Simulation summary

Q: What does r²SCAN+rVV10 shifted to the HSE06 gap give for triclinic C<sub>28</sub>H<sub>46</sub>Ni (P-1, triclinic)?
A: The photon energy hν at the 1 per micron onset of direct absorption is 4.41 eV, the calculated energy difference ΔE (absorption onset minus band gap) is 1.33 eV, the photon energy hν at the 10 per micron onset of direct absorption is 4.46 eV, the α<sub>dir</sub>(589 nm) is 0.00 per μm and the η<sub>max</sub> of an ideal 0.5 μm thick solar cell (direct transitions only) is 0.0 %.

Q: What does r²SCAN shifted to the HSE06 gap give for rhombohedral zinc orthotellurate (Zn<sub>3</sub>TeO<sub>6</sub>) (R-3, rhombohedral)?
A: The photon energy hν at the 1 per micron onset of direct absorption is 4.17 eV, the calculated energy difference ΔE (absorption onset minus band gap) is 0.84 eV, the photon energy hν at the 10 per micron onset of direct absorption is 4.86 eV, the α<sub>dir</sub>(589 nm) is 0.00 per μm and the η<sub>max</sub> of an ideal 0.5 μm thick solar cell (direct transitions only) is 0.1 %.